crystal	space group	case	theory	remark	result
reaction Ru(CH2CHCHCH2)* + O* → Ru(CH2CHCCH2)* + OH* on the Ru(10-15) surface	-	-	rev-vdW-DF2	-	breaking C-H bond distance at the TS 1.39 angstrom; d(H–O) at the transition state for the incipient bond 1.29 angstrom; TS imaginary mode frequency with a frozen slab (absolute value) 1510 cm-1; transition-state net Bader charge of the adsorbate -0.96 e; ZPVE correction to the forward barrier height -0.17 eV
amorphous InGaZnO4	-	O atom (neighbours Zn at 1.86 Å (which has 3 O), In at 2.04 Å (5 O), In at 2.10 Å (5 O); 3.3 Å from the defect) at an O vacancy (charge +2; the missing O was bonded to 2 In and 1 Ga; nearest metals In at 2.3 Å, Ga at 2.9 Å, In at 3.0 Å, Ga at 3.7 Å and Ga at 3.8 Å), 1 eV broadening, energy scale calibrated to ZnO's measured peak	r²SCAN with a full core hole	not checked against measurements; a learned potential made the glass	O K-edge absorption cross section at the 1st of 4 peaks 0.91 Mb; O K-edge absorption cross section at the 2nd of 4 peaks 0.74 Mb; O K-edge XAS peak height (absolute cross section, 3rd of 4 peaks) 0.80 Mb; O K-edge NEXAFS peak height (absolute cross section, 4th of 4 peaks) 0.38 Mb
the third intermediate in the aqueous oxidation of the Si-Si bond of SiHF2-SiH3 (a cluster model of silicon) by HO2⁻	-	3 further explicit waters, etchant at 1 mol/L, multistep oxidation; at this point: adduct	B3LYP-D4/C-PCM	-	length of the Si–Si bond to the leaving group 2.367 angstrom; length of the new Si-O bond 1.803 angstrom; entering group–reaction centre–leaving group bond angle 87 °
bare Ge(100) p(2×2) surface with tilted dimers	-	Si atom (in Cl3Si; bonded to 3 Cl, and to Ge of the surface) of reacted SiCl4 (split into Cl3Si (on Ge) and Cl (on Ge)), coverage 0.78 per nm²	HSE06 ΔSCF on r²SCAN+rVV10 geometries	not checked against measurements; other products may be lower	Si 2p3/2 CLS relative to Si coordinated to 4 Cl in an isolated SiCl4 molecule -3.13 eV
zinc-blende BP	F-43m	Mg on B's site, charge -1, no free-carrier scattering, 1e20 defects/cm³	r²SCAN + T-matrix and Boltzmann transport	this method missed its lab check on dopants that give free carriers	mean defect-induced phonon scattering rate at 1.5 THz 0.15 ns⁻¹; mean defect-induced phonon scattering rate at 2 THz 0.50 ns⁻¹; mean defect-induced phonon scattering rate at 3 THz 3.7 ns⁻¹; mean defect-induced phonon scattering rate at 4 THz 88 ns⁻¹; mean defect-induced phonon scattering rate at 6 THz 96 ns⁻¹; mean defect-induced phonon scattering rate at 8 THz 160 ns⁻¹
α-cristobalite SiO2(101) with 4.9 single silanols per nm²	-	reaction O-Hf(C5H5)(NMe2)2* + H → O-Hf(C5H5)(NMe2)* + HNMe2 (ligand's removal by a hydrogen atom; following O-H* + HfCp(NMe2)3 → O-Hf(C5H5)(NMe2)2* + HNMe2; the grafted Hf is bonded to one O of the surface), 1.63 nm² cell	ωB97M-V//r²SCAN+rVV10	not checked against measurements	transition state energy with respect to the isolated reactants -0.14 eV
TiPtSi	Pnma	r2SCAN structure, axes b < a < c	r²SCAN+SOC + Boltzmann transport with a constant mean free path	the same calculation in r2SCAN missed its lab check; a component's sign depends on the scattering that is assumed	ordinary R_H at 295 K (H ∥ a, low-field limit, negative if electron-like) 3.62 ×10⁻¹⁰ m³/C; ordinary Hall coefficient for B ∥ b and ω_cτ ≪ 1 at 295 K (R_H < 0 for electrons) 95.0 ×10⁻¹⁰ m³/C; low-field ordinary R_H (295 K, H ∥ c) 44.1 ×10⁻¹⁰ m³/C; low-field ordinary Hall constant at 295 K, averaged over field directions (positive if hole-like) 47.6 ×10⁻¹⁰ m³/C
reactant complex of the gas-phase oxygen transfer RhCl(CO)2 + N2O → RhOCl(CO)2 + N2	-	singlet	ωB97M-V//ωB97X-D3(BJ)	not checked against measurements	H_rel (298 K, separated reactants as zero) -60.4 kJ/mol